Task: estimate the PBE result for AgMgSr in Pnma.
Answer: bulk modulus 32 GPa

Q: What does r2SCAN give for Mo<sub>2</sub>Mg<sub>3</sub>B<sub>6</sub> in Cmmm?
A: The bulk modulus is 167 GPa.

Q: What does PBE give for ReP in P213?
A: The bulk modulus is 195 GPa.

Task: estimate the r2SCAN+rVV10 result for Bi<sub>9</sub>O<sub>8</sub>Cl<sub>11</sub> in P-1 (no spin).
Answer: bulk modulus 35 GPa

Q: What does r2SCAN+rVV10 give for SnBiBaTlTe<sub>5</sub> in Cmc2<sub>1</sub>?
A: The bulk modulus is 27 GPa.

Task: estimate the PBE result for PrAlO3 in Pm-3m (no spin).
Answer: bulk modulus 196 GPa

Q: What does r2SCAN+rVV10 give for Sm2MgN4S in P4/nmm?
A: The bulk modulus is 42 GPa.

Q: What does r2SCAN+rVV10 give for TeO3 in R-3c?
A: The bulk modulus is 118 GPa.

Task: estimate the PBE result for BeCo in Pm-3m (no spin).
Answer: bulk modulus 202 GPa

Task: estimate the r2SCAN result for SnNi<sub>2</sub>Zr<sub>2</sub> in P4/mbm (no spin).
Answer: bulk modulus 146 GPa

Task: estimate the r2SCAN result for AlWOs<sub>2</sub> in Fm-3m.
Answer: bulk modulus 310 GPa

Q: What does r2SCAN give for Ir<sub>2</sub>RuB<sub>2</sub> in R3m (no spin)?
A: The bulk modulus is 318 GPa.

Task: estimate the r2SCAN result for Pt<sub>7</sub>Sm<sub>3</sub>Sb<sub>4</sub> in C2/m.
Answer: bulk modulus 134 GPa

Q: What does r2SCAN give for Cr<sub>3</sub>V<sub>3</sub>BP<sub>2</sub> in P-62m?
A: The bulk modulus is 226 GPa.

Q: What does r2SCAN give for BeNi<sub>2</sub>Ta in Fm-3m?
A: The bulk modulus is 212 GPa.

Q: What does PBE give for VCr2P in I-4?
A: The bulk modulus is 224 GPa.

Task: estimate the PBE result for InAg<sub>2</sub>Mg<sub>3</sub>Sm<sub>3</sub> in P-62m.
Answer: bulk modulus 51 GPa

Task: estimate the r2SCAN result for HgCd2F6 in I4/mmm.
Answer: bulk modulus 110 GPa

Q: What does PBE give for rock-salt GdN?
A: The bulk modulus is 148 GPa.

Q: What does r2SCAN+rVV10 give for TlLiPo in Pnma?
A: The bulk modulus is 25 GPa.

Q: What does r2SCAN give for Zr3ZnN in Cmcm?
A: The bulk modulus is 141 GPa.

Q: What does r2SCAN+rVV10 give for Sn<sub>2</sub>PO<sub>4</sub>Cl in Ama2?
A: The bulk modulus is 39 GPa.

Task: estimate the r2SCAN+rVV10 result for Ba<sub>3</sub>Sn<sub>2</sub>O<sub>9</sub>H<sub>4</sub> in P-1.
Answer: bulk modulus 94 GPa

Task: estimate the r2SCAN result for Ir<sub>2</sub>NbGdSb<sub>2</sub> in I-42d.
Answer: bulk modulus 145 GPa